compound, space group, case, functional, remark, result
bixbyite yttrium(III) oxide, -, "Bi incorporated on the Y sublattice, at the Y site with 6 O neighbors (average distance 2.28 Å), spin moment 0 μB in the +2 charge state and 1 μB in the +1 charge state", HISS, one charge is never the lowest (negative U); this method missed its lab check, (1+/2+) defect level above the top of the valence band 2.59 eV; (1+/2+) defect level below the bottom of the conduction band 3.83 eV
tetragonal strontium titanium oxide, -, "Co incorporated on the Ti sublattice, charge +1, spin 1, about C1 symmetry, nucleus: O with 1 Co at 1.76 Å, 1 Ti at 2.25 Å and 4 Sr at 2.68 to 2.81 Å, 1.76 Å from the atom with the most spin", r2SCAN on HSE06 geometries, "a lower, rearranged state exists; some of the distortion may be the host's own; in a test radical the isotropic part was over 25% off the all-electron value", "isotropic part of the ¹⁷O hyperfine tensor -18.4 MHz; axial component of the ¹⁷O hyperfine tensor, (A∥ − A_iso)/2 13.5 MHz"
HI adsorbed on Ir(111) precovered with 1.9 (MeCp) per nm², -, 1.61 nm² cell, RPBE//rev-vdW-DF2, the same calculation in rev-vdW-DF2 missed its lab check on clean surfaces, "surface binding energy of the adsorbate, Eb (negative if bound) 0.37 eV"
silicon carbide, No. 216, "gallium on the silicon sublattice at the Si-core 90° Shockley partial dislocation, Burgers vector 1/6⟨112⟩, line along ⟨110⟩, glide plane (111), core structure: glide set, with the double-period reconstruction, one defect per 12.3 Å of line", r²SCAN, this method missed its lab check in Si, "defect–dislocation binding energy at EF = EV + 0.52 eV, positive for attraction 1.58 eV; defect–dislocation binding energy at EF = EV + 1.72 eV, positive for attraction 0.59 eV"
amorphous SiO2 on amorphous InGaZnO4 (model 2), -, "O atom (bonded to 1 Si at 1.61 Å, 1 Zn at 1.97 Å and 1 In at 2.37 Å; 5.7 Å from the defect's centre; 0.1 Å into the amorphous SiO2 from the interface) at an O vacancy with added H (charge +1; 1.0 Å into the amorphous InGaZnO4 from the interface) in a stack", PBEsol ΔSCF on HSE06 geometries, atoms' shifts narrowly missed their lab check; one small model of the interface; includes a wider rearrangement of the stack; includes this model's interface dipole, "O 1s XPS peak shift toward higher binding energy from the average position inside the amorphous InGaZnO4 before the defect is introduced 0.42 eV; O 1s ΔBE (initial-state part, ref. mean BE inside a-InGaZnO4 without the defect) -0.33 eV; O 1s CLS, screening part (ref. mean line inside defect-free a-InGaZnO4) 0.75 eV"
tungsten carbide, No. 187, "He in an interstitial position, at 1 bar He, assuming no compound formation", PBEsol on rescaled r2SCAN geometries, not checked against measurements, common logarithm of the equilibrium He-to-host atom ratio in solid solution at 100 °C -79.8; common logarithm of the equilibrium He-to-host atom ratio in solid solution at 400 °C -47.2; common logarithm of the equilibrium He-to-host atom ratio in solid solution at 800 °C -32.1
ilmenite-type RbNbO3, -, stress-free, HSE06 on r2SCAN+rVV10 geometries, not checked against measurements; the perovskite cell is probably only metastable; the ilmenite-type cell's phonons weren't tested, total energy referenced to the perovskite polymorph -271.9 meV per formula unit
adsorbate-free Ta (110) facet, -, "Cl atom (in ClSi; bonded to Si) of reacted Si2Cl6 (split into ClSi (on Ta), 5 × Cl (on Ta) and Si (on Ta)), θ = 0.81 nm⁻²", PBEsol ΔSCF on r2SCAN+rVV10 geometries, "its lab check passed, but had no case like this; other products may be lower", Cl 2p3/2 core-level binding energy relative to EF (calibrated against one experimental peak) 198.81 eV
α-gallium(III) nitride, -, "complex of B incorporated on the Ga sublattice and O incorporated on the N sublattice, charge +1, Cs symmetry, local vibrational mode: the 3rd highest of 10, mostly of atoms other than the defect's B and O", RPBE at r2SCAN's lattice, -, harmonic frequency ω 801 cm-1
protolytic elimination of HCl from WCl6 + CH3CH2OH to form W(CH3CH2O)Cl5 in the gas phase, -, -, PW6B95-D3(BJ)//ωB97X-D3(BJ), the same calculation in ωB97M-V missed its lab check on transition metals' reaction enthalpies, enthalpy change of the reaction at 298 K -59.6 kJ mol⁻¹
heavily Mg-doped 4H-SiC (P6_3mc) with 2.78% substitution on the Si sublattice (1.3×10²¹ cm⁻³), -, "charge-neutral periodic doping, quasicubic site bonded to 4 carbon atoms, cell fixed to the undoped r2SCAN lattice, dopant site symmetry 3m, no spin-orbit interaction", r²SCAN, "not checked against measurements; another form is close in energy, and other methods may prefer it", "energy shift of the bottom of the conduction band on doping, with the cores of the host atoms lined up 0.060 eV; conduction-band-edge spectral weight after doping 98 %; Mg contribution to the conduction band minimum 0.5 %; CBM exchange splitting ΔEex (minority − majority) 0.009 eV"
Li on W's site in amorphous W2C, -, mean over sites, PBEsol on r2SCAN geometries, not checked against measurements; a learned potential made the glass; only 1 site gave a value; sites were chosen for an easy hop of the host's atom, "vacancy exchange barrier with a neighboring W vacancy 0.21 eV; Ea(vacancy hop) − Ea(W self-hop), from barrier difference minus vacancy binding 0.35 eV"
"bare α-quartz SiO2(0001), closed by siloxane bridges", -, "Si atom (in C3H9Si; bonded to 3 C, and to O of the surface) of the adsorbed product of the step SiMe3(NMe2) → SiMe3* + NMe2*, coverage 0.70 per nm²", PBEsol ΔSCF on r2SCAN+rVV10 geometries, "its lab check passed, but had no case like this; the product may have lower forms", BE(Si 2p3/2) relative to E_vac of the surface prior to adsorption (single-line experimental calibration) 106.42 eV; Si 2p3/2 chemical shift referenced to the substrate's own Si 2p3/2 line -2.32 eV
monoclinic zirconium oxide, -, "complex of Nb incorporated on the Zr sublattice and Sc incorporated on the Zr sublattice, charge -1, spin 1/2, about C1 symmetry, nucleus: Zr with 7 O at 2.06 to 2.27 Å, 3.32 Å from the atom with the most spin", PBEsol on HSE06 geometries, hardly checked against measurements for such a metal; the isotropic part is numerically unsure by about 3 MHz; the isotropic part lacks core polarization, isotropic component of the ⁹¹Zr hyperfine tensor -3.66 MHz
HZO, No. 7, "complex of La incorporated on the Hf sublattice and Ti incorporated on the Hf sublattice, chemically ordered alloy, most stable configuration at every charge state", HSE06, the pair may not be bound; the supercell may bias an open shell's anisotropy; not checked against measurements, "lowest principal elastic dipole moment at charge -3 and EF = Ev (positive sign: defect expands the lattice) 14.5 eV; intermediate principal value of the force dipole tensor (elastic dipole, positive for dilation of the crystal) in the -3 charge state, EF at the valence band top 25.2 eV; largest principal value of the elastic dipole tensor in charge state -3 with the Fermi level at the VBM (positive for lattice expansion) 36.3 eV"
reaction Ru(chd)(CO)* → Ru(chd)* + CO* on Ru(10-11), -, "chd: 1,3-cyclohexadiene", harmonic transition-state theory on r2SCAN+rVV10//rev-vdW-DF2, "the same calculation in rev-vdW-DF2 missed its lab check on barriers; an adsorbate's ring lies on the surface, and has nearly left its metal; the barrier may be far too high, as the path may not begin at the reactant's lowest pose", "log10 k_fwd (s⁻¹) at 200 °C 6.6; log10 k_fwd (s⁻¹) at 300 °C 7.8; log10 k_fwd (s⁻¹) at 400 °C 8.6; log10 of the reverse rate coefficient in s⁻¹ per surface site at 300 °C, for unit coverages of the reacting species 9.7"
indium(III) phosphide, No. 216, "Be interstitial at the In-core 30° Shockley partial dislocation, Burgers vector 1/6⟨112⟩, line along ⟨110⟩, glide plane (111), core structure: glide set, with its core atoms paired along the line, one defect per 16.7 Å of line", r²SCAN, -, "nearest-neighbor distance of Be in bulk, q = +2 2.22 Å; net charge on the beryllium atom from Löwdin population analysis, for the bulk defect with total charge +2 1.46 e"
single C atom inserted into amorphous Ta75Si25, -, "in one cell, at the highest saddle of the easiest endless path, with nearby atoms Si 2.02, Ta 2.05, Ta 2.06, Ta 2.13, Ta 2.45 Å away, without zero-point energy", PBEsol on rescaled r2SCAN geometries, not checked against measurements; for H in metallic glasses such barriers are mostly above the measured ones; a learned potential made the glass, permeation barrier per C atom with respect to diamond 0.73 eV; diffusivity activation energy (Ea) 2.50 eV
Si4O5N2 on Si(001), -, "N atom (bonded to 3 Si at 1.74 to 1.87 Å; 2.6 Å from the defect's centre; 1.9 Å into the amorphous Si4O5N2 from the interface) at a Si dangling bond (backed by three Si, a centre of the Pb family) with added OH (charge 0; 0.7 Å into the Si from the interface) in a stack", HSE06, one small model of the interface, N IAO charge (ground state) -1.10 e
cuprite (dicopper oxide), -, "interstitial Ni (Ni_{i}) diffusion, path: the lowest for long-range travel, charge 0", r²SCAN, a rival form or path lies close; not checked against measurements, "lowest principal value of the migration dipole tensor, P_saddle − ⟨P_ground⟩ with the ground state averaged over its orientations (positive when it dilates the lattice) -3.1 eV; middle principal value of the elastic dipole difference between the transition state and the orientational average of the ground state, positive for expansion -1.4 eV; largest eigenvalue of ΔPij = Pij(saddle) − ⟨Pij(ground state)⟩ averaged over orientations (positive for lattice expansion) 2.8 eV"
bare (110)-oriented Mo, -, "band of the C-C stretch of CH3 bonded to C (one mode per cell) at the reacting site before the step Et* + H* → C2H6 (earlier: C2H6 dissociates at a bond to H), simulation cell of 1.1 nm²", rev-vdW-DF2, not checked against measurements, "infrared intensity I⊥ (per cell, field perpendicular to the surface plane) 0.1 km/mol"
a 5-atom Mg cluster on monolayer MoTe2, -, lowest heaped or upright form, r2SCAN+rVV10, -, "r_min(Mg-Mg) within the cluster 2.91 Å; shortest adsorbate–Te(surface) distance 2.91 Å; net atomic charge summed over the cluster, Bader method 2.45 e; Hirshfeld net spin population N↑ − N↓ of the cluster 0.7 μ_B; adhesion energy of the cluster to the support, without cluster relaxation energy (positive = attractive) 1.98 eV"
tungsten semicarbide, No. 162, "interstitial F (F_{i}) diffusion, at the highest-energy saddle point for 3D diffusion, F coordinated by 4 W and 3 C", r²SCAN, -, "ħω of F (softer of two modes perpendicular to the path, fixed host) 66 meV; upper local-mode energy ħω_⊥ of fluorine transverse to the path (frozen host) 75 meV"
H–Si(100)(2×1) with one Si–H bond per dimer atom, -, "band of the Si-H stretch of SiH bonded to three Si (the 2nd highest in wavenumber of 3 such; 2 modes per cell) at the reacting site after the step Si-H* + Ir(acac)3 → Si-Ir(acac)2* + Hacac, simulation cell of 1.2 nm²", rev-vdW-DF2, not checked against measurements; the product may have lower forms, "infrared intensity I⊥ (per cell, field perpendicular to the surface plane) 14 km/mol"
amorphous indium zinc oxide with an atomic In:Zn ratio of 1:1, -, "Zn atom (bonded to 4 O; 2.49 Å from the defect) at interstitial H (charge +1; as a hydroxyl; nearest metals Zn at 2.5 Å, Zn at 2.5 Å, In at 2.7 Å, In at 3.0 Å and In at 3.0 Å)", r²SCAN, "not checked against measurements; a learned potential made the glass; without the cell's charged background, about 0.2 eV higher per unit of positive charge; with the core hole its sign may differ", initial-state zinc 1s core-electron binding energy minus its mean value in the film without defects 0.07 eV; change in the atom's initial-state Zn 1s binding energy on introducing the defect 0.31 eV
amorphous indium gallium oxide with an atomic In:Ga ratio of 1:5, -, "Ga atom (bonded to 4 O; 3.49 Å from the defect) at an O vacancy with one H 4.1 Å away (charge +1; as H on metal; the missing O was bonded to 3 Ga; the metals nearest to the vacant site are Ga at 2.2 Å, Ga at 2.6 Å, Ga at 2.9 Å, Ga at 3.1 Å and Ga at 3.1 Å)", HSE06 on r2SCAN geometries, such values missed their lab check; a learned potential made the glass, ⁷¹Ga quadrupolar coupling constant C_Q -19.8 MHz
La-doped polar orthorhombic Hf0.5Zr0.5O2 (Pca2₁) with La on 12.5% of cation sites and charge-compensating vacancies on 3.12% of O sites, -, "lattice-matched to the polar phase's (111) plane under +2% biaxial strain, own minimum-energy orientation, cation disorder from a single Hf14Zr14La4O62 SQS", r2SCAN+rVV10, the best-oriented polar phase is strongly distorted, "V per cation 35.61 Å3; average in-plane stress (positive = tensile, negative = compressive) 5.3 GPa"
dititanium nitride, No. 136, "He in an interstitial position, another low-energy site, He with 4 Ti and 4 N neighbors, 1.93 Å from the nearest ideal Ti lattice position", RPBE on rescaled r2SCAN geometries, not checked against measurements, "E − E_ref (no ZPE, ref. = most stable site in r2SCAN, with He adjacent to 4 Ti + 1 N) -0.03 eV"
trivalent Ge center back-bonded to two Ge atoms and one O atom near the Ge(001)/Al2O3 interface, -, "0.3 Å into the Ge from interface 2, the lower (001) face of Ge against Al2O3, total charge 0, reaction: Ge• + H2 → Ge-H + H", LC-ωPBE, one path at one site in one model; an end point may not be fully relaxed; not checked against measurements, E(separated products) − E(separated reactants) 1.35 eV
the reaction SiH2I2* → SiH2I* + I* on Ni-terminated δ-Ni2Si(100) (axes b < a < c) precovered with 22.9 Ni per nm², -, 1.05 nm² cell, RPBE//rev-vdW-DF2, the saddle is mainly another motion than the bond's breaking; further bonds break past the saddle, "transition-state level on the energy profile, with the gas-phase reactant as zero -0.15 eV"
"rearranged form of bare β-Si3N4(0001), after adsorbing 5.3 H per nm²", -, "removal of one surface atom as NH3(g), 1.50 nm² cell", HSE06//r2SCAN+rVV10, "not checked against measurements; a rebuilt layer, which a real surface needn't reach; an upper bound", "energy cost of removal at the easiest site found, with any ligands abstracted from the surface 4.40 eV"
gaseous Rh(C5Me5)(cod), -, "name: (1,5-cyclooctadiene)(pentamethylcyclopentadienyl)rhodium", binary-encounter-Bethe (BEB) theory on G0W0 levels//ωB97X-D3(BJ), not checked against measurements, total electron impact ionisation cross-section at 8 eV 0.574 Å²; total electron impact ionisation cross-section at 10 eV 2.68 Å²; total electron impact ionisation cross-section at 12 eV 5.49 Å²; total electron impact ionisation cross-section at 15 eV 12.0 Å²; total electron impact ionisation cross-section at 20 eV 24.7 Å²; total electron impact ionisation cross-section at 30 eV 42.4 Å²